Calculated properties

gadolinium scandium oxide [Pnma, no. 62] by r2SCAN meta-GGA → energy above hull 0.0 meV/atom, cohesive energy 7.11 eV/atom, density 6.64 g/cm³ [measured: density 6.638 g/cm³ (perovskite, from unit-cell volume)]
BaZnAsF [P4/nmm, no. 129], antisite As on the F sublattice by r²SCAN with HSE06 band edges → unpaired electrons (charge +1) 1, unpaired electrons (charge 0) 0.00